Calculated properties

We ran PBE0-D3(BJ) on the gas-phase reaction Ni(CO)3(PF3) → Ni(CO)3 + PF3 (remark: this method missed its lab check) and found that its bond dissociation enthalpy at 298 K is 110.4 kJ mol⁻¹ and its reaction entropy ΔSr (298 K, 1 bar) is 165 J/(mol K).
When the gas-phase reaction AsH2 → AsH + H is calculated with ωB97M(2)//PBE0-D3(BJ), the bond dissociation enthalpy at 298 K is 291.0 kJ mol⁻¹.
When the gas-phase reaction ZrCl3(OMe) → ZrCl3 + OMe is calculated with ωB97M(2)//PBE0-D3(BJ) (remark: not checked against measurements), the bond dissociation enthalpy at 298 K is 487.5 kJ mol⁻¹.
We ran ωB97M(2)//PBE0-D3(BJ) on the gas-phase reaction GeCl3(NiPr2) → GeCl3 + NiPr2 (remark: not checked against measurements) and found that its bond dissociation enthalpy at 298 K is 307.7 kJ mol⁻¹.
When the gas-phase reaction Ag(mmp) → Ag + mmp (mmp: 1-methoxy-2-methyl-2-propoxo) is calculated with ωB97M(2)//PBE0-D3(BJ) (remark: not checked against measurements), the bond dissociation enthalpy at 298 K is 214.8 kJ mol⁻¹.
When the gas-phase reaction YCp3(OMe2) → YCp3 + Me2O is calculated with r2SCAN-D4//PBE0-D3(BJ) (remark: not checked against measurements), the bond dissociation enthalpy at 298 K is 47.9 kJ mol⁻¹.
When the gas-phase reaction Zr(NMe2)3(OH) → Zr(NMe2)3 + OH is calculated with r2SCAN-D4//PBE0-D3(BJ) (remark: not checked against measurements), the bond dissociation enthalpy at 298 K is 513.5 kJ mol⁻¹.
When the gas-phase reaction AlH2Me → AlHMe + H is calculated with ωB97M-V//PBE0-D3(BJ) (remark: not checked against measurements), the bond dissociation enthalpy at 298 K is 361.4 kJ mol⁻¹, the free energy change ΔG for the reaction at 298 K, 1 bar is 325 kJ mol⁻¹, the free energy change ΔG for the reaction at 500 K, 1 bar is 299 kJ mol⁻¹ and the free energy change ΔG for the reaction at 700 K, 1 bar is 272 kJ mol⁻¹.
When the gas-phase reaction MnBr2 → MnBr + Br is calculated with PBE0-D3(BJ), the bond dissociation enthalpy at 298 K is 377.7 kJ mol⁻¹ and the reaction entropy ΔSr (298 K, 1 bar) is 128 J/(mol K).
We ran CCSD(T)//PBE0-D3(BJ) on the gas-phase reaction TiI(NMe2)3 → TiI(NMe2)2 + NMe2 (remark: not checked against measurements) and found that its bond dissociation enthalpy at 298 K is 360.4 kJ mol⁻¹.
We ran ωB97M-V//PBE0-D3(BJ) on the gas-phase reaction SbMe2(NEtMe) → SbMe2 + NEtMe (remark: not checked against measurements) and found that its bond dissociation enthalpy at 298 K is 217.1 kJ mol⁻¹, its free energy change ΔG for the reaction at 298 K, 1 bar is 161 kJ mol⁻¹, its free energy change ΔG for the reaction at 500 K, 1 bar is 122 kJ mol⁻¹ and its free energy change ΔG for the reaction at 700 K, 1 bar is 84 kJ mol⁻¹.
We ran ωB97M-V//PBE0-D3(BJ) on the gas-phase reaction Zn(CH2SiMe3)Cl → ZnCl + CH2SiMe3 (remark: this method missed its lab check) and found that its bond dissociation enthalpy at 298 K is 317.4 kJ mol⁻¹, its free energy change ΔG for the reaction at 298 K, 1 bar is 264 kJ mol⁻¹, its free energy change ΔG for the reaction at 500 K, 1 bar is 226 kJ mol⁻¹ and its free energy change ΔG for the reaction at 700 K, 1 bar is 189 kJ mol⁻¹.